Simulation summary

| Compound | Symmetry | Case | Functional | Result |
|---|---|---|---|---|
| Cs2IBr | I4/mmm, #139 | ε_biaxial = -0.8%, strain plane (001) | PBEsol | calculated largest gap near EF 4.128 eV; calculated E_LUMO − E_HOMO 4.128 eV |
| B3 BeSe | - | - | PBE+D3 | average volume per atom 17.1 Å^3/atom |